r2SCAN+D3(BJ) predicts that triclinic Zn₂P₂Se₅S in P1 has a highest zone-centre vibration of the computed cell of 541.2 cm⁻¹ and an energy of mixing from ZnPS3 and ZnPSe3 in the R-3 structure of 2.953 meV/atom. r2SCAN meta-GGA predicts that CsH2N in Cm (+1% biaxial strain in the (100) plane) has a volume of 18.9 Å³ per atom.